Compound, System, Method, Remark, Result
clean Ge(100)-p(2×2) with buckled dimers, "surface Ge atom (bonded to 3 Ge, and to Br of the adsorbate; 0.5 Å below the adsorbate-free surface's top heavy atom; one of 2 alike) beside reacted Br2 (split into 2 × Br (on Ge)), coverage 0.78 per nm²", r2SCAN ΔSCF on r2SCAN+rVV10 geometries, "its lab check passed, but had no case like this; a 3p hole stands in for the 3d one; other products may be lower", "Ge 3d5/2 core ionization energy (relative to the vacuum level of the surface with no adsorbate, calibrated using one experimental peak) 34.19 eV; Ge 3d5/2 BE shift from the substrate signal 0.39 eV; initial-state contribution to the substrate-referenced germanium 3d5/2 binding-energy shift 0.25 eV; relaxation contribution to the Ge 3d5/2 chemical shift with respect to the substrate peak 0.14 eV"
"Si0.5Ge0.5(100), with OH on each dimer's Si and H on its Ge, on alternate sides of the row", "surface Ge atom (bonded to H and 3 Ge; 2.8 Å below the adsorbate-free surface's top heavy atom) beside reacted F2 (split into 2 × F (on Si)), coverage 0.82 per nm²", HSE06 ΔSCF on r2SCAN+rVV10 geometries, one random arrangement of the alloy; a 3p hole stands in for the 3d one; other products may be lower, "Ge 3d5/2 core ionization energy (relative to the vacuum level of the surface with no adsorbate, calibrated using one experimental peak) 33.33 eV; Ge 3d5/2 BE shift from the substrate signal -0.09 eV"
clean AlN(10-10), "Ge atom (in GeH3; bonded to 3 H, and to N of the surface) of reacted GeH4 (split into GeH3 (on N) and H (on Al)), coverage 1.08 per nm²", PBEsol ΔSCF on r2SCAN+rVV10 geometries, "its lab check passed, but had no case like this; a 3p hole stands in for the 3d one; other products may be lower", "Ge 3d5/2 core ionization energy (relative to the vacuum level of the surface with no adsorbate, calibrated using one experimental peak) 36.04 eV"